La3TlO (Pm-3m) by r²SCAN+rVV10 -> atomic volume 25.9 A^3/atom